DFT results

Task: estimate the MVS result for LaZr2Pd2 (I4/mmm).
Answer: DOS near EF (about ±0.4 eV) 0.817 states/eV per atom

Task: estimate the PBEsol result for Mn4ZrLa (Pmma, orthorhombic) (2 + 2 superlattice).
Answer: DOS near EF (about ±0.4 eV) 1.309 states/eV per atom, spin polarization near the Fermi level 6.11 %, highest spin moment of any atom 2.191 μ_B, MAE per atom (> 0 for easy axis) -0.031 meV/atom, MAE density (easy axis if positive) -0.332 MJ/m³ and atomic orbital magnetic moment (most magnetic element) -0.008 μ_B

Task: estimate the r2SCAN result for ordered Sr0.5Ca0.5AuBi (P3m1, trigonal) (1 + 1 superlattice).
Answer: DOS near EF (about ±0.4 eV) 0.096 states/eV per atom

Task: estimate the OFR2 result for AlCuV (P4/nmm, tetragonal).
Answer: DOS near EF (about ±0.4 eV) 0.565 states/eV per atom

Q: What does r2SCAN give for Ta2V (P4/mmm)?
A: The DOS near EF (about ±0.4 eV) is 1.443 states/eV per atom.

Q: What does HSE06 give for GaRuSc (Imma, orthorhombic)?
A: The DOS near EF (about ±0.4 eV) is 0.480 states/eV per atom.

Q: What does r2SCAN give for Mn2CoNi (Cmmm)?
A: The DOS near EF (about ±0.4 eV) is 1.124 states/eV per atom, the spin polarization near the Fermi level is 2.44 % and the highest spin moment of any atom is 3.176 μ_B.

Task: estimate the r2SCAN result for PtCoMg4Ba2 (Amm2, orthorhombic) (1 + 1 superlattice).
Answer: DOS near EF (about ±0.4 eV) 0.558 states/eV per atom, spin polarization near the Fermi level -6.70 % and highest spin moment of any atom 1.659 μ_B

Task: estimate the r²SCAN+rVV10 result for PtNiNb2Ge2 (Pmc21, orthorhombic) (1 + 1 superlattice).
Answer: DOS near EF (about ±0.4 eV) 0.577 states/eV per atom

Task: estimate the r2SCAN result for CuLaSi (P63/mmc, hexagonal).
Answer: DOS near EF (about ±0.4 eV) 0.521 states/eV per atom, G_VRH 47.71 GPa, Young's modulus E in the Hill approximation 120.9 GPa, C11 163.6 GPa, C12 44.20 GPa and C13 63.76 GPa

Task: estimate the WC result for PtPdYb2Sb2 (P-4m2, tetragonal) (1 + 1 superlattice).
Answer: DOS near EF (about ±0.4 eV) 5.340 states/eV per atom

Q: What does HSE06 give for YLu (P-6m2) (3 + 3 superlattice)?
A: The DOS near EF (about ±0.4 eV) is 1.393 states/eV per atom.

Task: estimate the WC result for PdPt2NiSiGe (P3m1) (1 + 1 superlattice).
Answer: DOS near EF (about ±0.4 eV) 0.331 states/eV per atom

Task: estimate the PBEsol result for Ni4BC (P-3m1, trigonal) (2 + 2 superlattice).
Answer: DOS near EF (about ±0.4 eV) 0.476 states/eV per atom

Q: What does HSE06 give for Zr2Pd4ZnGa (P-3m1) (1 + 1 superlattice)?
A: The DOS near EF (about ±0.4 eV) is 0.469 states/eV per atom.

Q: What does LDA give for VHfSe2S2 (P3m1, trigonal) (4 + 4 superlattice)?
A: The DOS near EF (about ±0.4 eV) is 0.547 states/eV per atom, the spin polarization near the Fermi level is 33.50 % and the highest spin moment of any atom is 1.082 μ_B.

Task: estimate the MS2 result for Sc2SbS (R-3m, rhombohedral).
Answer: DOS near EF (about ±0.4 eV) 0.430 states/eV per atom

Q: What does PBEsol give for Al2NbTi (P4/mmm, tetragonal) (1 + 1 superlattice)?
A: The DOS near EF (about ±0.4 eV) is 0.702 states/eV per atom, the G_VRH is 67.33 GPa, the Young's modulus E in the Hill approximation is 173.6 GPa, the C11 is 264.1 GPa, the C12 is 54.24 GPa and the C13 is 99.42 GPa.

Q: What does PBEsol give for PdCuTe4 (P2/m)?
A: The DOS near EF (about ±0.4 eV) is 0.537 states/eV per atom, the G_VRH is 31.39 GPa, the Young's modulus E in the Hill approximation is 82.01 GPa, the νH is 0.306, the polycrystalline longitudinal sound velocity is 3.732 km s⁻¹ and the shear sound speed (polycrystalline) is 1.972 km s⁻¹.

Task: estimate the HSE06 result for Ir2LaAsSi (I4mm, tetragonal).
Answer: DOS near EF (about ±0.4 eV) 0.284 states/eV per atom

Q: What does PBEsol give for Co3Ir2 (I4/mmm, tetragonal)?
A: The DOS near EF (about ±0.4 eV) is 1.338 states/eV per atom, the spin polarization near the Fermi level is -11.01 % and the highest spin moment of any atom is 1.456 μ_B.

Task: estimate the r2SCAN result for WC-type ZrTe.
Answer: DOS near EF (about ±0.4 eV) 0.233 states/eV per atom

Task: estimate the r²SCAN+D3(BJ) result for MoNbTaZrS8 (Cm, monoclinic) (1 + 1 superlattice).
Answer: DOS near EF (about ±0.4 eV) 0.494 states/eV per atom

Task: estimate the r2SCAN result for MoWV8 (P4/m) (1 + 1 superlattice).
Answer: DOS near EF (about ±0.4 eV) 1.305 states/eV per atom

Task: estimate the LDA result for In4AgNi (P4/nbm, tetragonal) (1 + 1 superlattice).
Answer: DOS near EF (about ±0.4 eV) 0.473 states/eV per atom

Task: estimate the TPSS result for Au2TaMg (P4/mmm, tetragonal).
Answer: DOS near EF (about ±0.4 eV) 0.549 states/eV per atom

Task: estimate the LDA result for GaTi2C MAX phase.
Answer: DOS near EF (about ±0.4 eV) 0.401 states/eV per atom

Task: estimate the r²SCAN+SOC result for Sn2AuPdCu2 (P4/nmm, tetragonal) (2 + 2 superlattice).
Answer: DOS near EF (about ±0.4 eV) 0.325 states/eV per atom

Q: What does r2SCAN give for SnInMnMo3C2 (P3m1, trigonal) (1 + 1 superlattice)?
A: The DOS near EF (about ±0.4 eV) is 0.581 states/eV per atom, the spin polarization near the Fermi level is -20.94 % and the highest spin moment of any atom is 2.114 μ_B.

Task: estimate the LDA result for NbZrBa2O6 (P4/mmm, tetragonal) (1 + 1 superlattice).
Answer: DOS near EF (about ±0.4 eV) 0.239 states/eV per atom

Task: estimate the v2-sregTM result for ordered TiNiSi0.5Ge0.5 (P21/m, monoclinic) (2 + 2 superlattice).
Answer: DOS near EF (about ±0.4 eV) 0.527 states/eV per atom

Task: estimate the OFR2 result for Al4Cu (C2/m, monoclinic).
Answer: DOS near EF (about ±0.4 eV) 0.354 states/eV per atom